DFT results

We ran r2SCAN ΔSCF on a complex of a fluorine interstitial and substitutional tellurium in Si (charge +1, atom: Si with 3 Si at 2.34 to 2.35 Å and 1 Te at 2.60 Å, 2.6 Å from the defect) (remark: such values missed their lab check; one k-point can split like atoms by about 0.3 eV; the frozen core may make Si's shifts 10 to 20% too large) and found that its Si 2p core-level shift relative to the perfect crystal is 0.95 eV, its initial-state term of ΔEB(Si 2p) (defective minus perfect crystal) is 1.00 eV and its screening contribution to the Si 2p binding-energy shift with respect to the pristine crystal is -0.05 eV.

We ran HSE06 ΔSCF on a Si atom (bonded to 1 O at 1.61 Å, 1 N at 1.78 Å and 2 Si at 2.32 to 2.40 Å; 1.8 Å from the defect's centre; 0.7 Å into the Si from the interface) at an N dangling bond (backed by two Si) (charge +1; 0.2 Å into the Si from the interface) in a stack of nitrided SiO₂/Si(110) (remark: atoms' shifts narrowly missed their lab check; one small model of the interface; the defect has rebonded away from its first site; the frozen core made Si's shifts 12% too large in test molecules) and found that its Si 2p core-level shift relative to the mean binding energy inside defect-free Si is 1.96 eV.

We ran PBEsol ΔSCF on HSE06 geometries on a Si atom (bonded to 3 O at 1.62 to 1.68 Å and 1 C at 1.85 Å; 2.6 Å from the defect's centre; 0.9 Å into the amorphous SiO2 from the interface at the C face (000-1) of 4H-SiC) at an O vacancy (charge -1; spin moment 1 μB; 1.7 Å into the amorphous SiO2 from the interface at the C face (000-1) of 4H-SiC) in a stack of SiO₂/4H-SiC structure with polar interfaces (remark: atoms' shifts narrowly missed their lab check; one small model of the interface; the mean of any spin-split line; the frozen core made Si's shifts 12% too large in test molecules) and found that its ΔEB(Si 2p) relative to the same atom in the defect-free system is -0.70 eV.